Calculated properties

[PBEsol+U] Fe2P2O7 (space group C2/m), neutral O vacancy (site 3 of 3), 33-atom cell: M_tot per cell = 24 μ_B, largest atomic spin magnetic moment = 3.769 μ_B
[HSEsol] monoclinic ordered Ga₀.₃₇₅Al₀.₆₂₅As (space group Cm), neutral vacancy on the As sublattice (VAs) (site 6 of 6), supercell of 32 atoms (remark: doubtful): M_tot per cell = 0.500 μ_B, largest atomic spin magnetic moment = 0.051 μ_B
[r2SCAN+D3(BJ)-ATM] ilmenite-type ZnSiO₃ (space group R3̄), Zn-site In (InZn), site fraction 1/8 (remark: doubtful): M_tot per cell = 0.481 μ_B, largest atomic spin magnetic moment = 0.091 μ_B
[EV93] coesite (SiO₂), Si-site vanadium (site 2 of 2), site fraction 1/8: M_tot per cell = 0.997 μ_B, largest atomic spin magnetic moment = 0.922 μ_B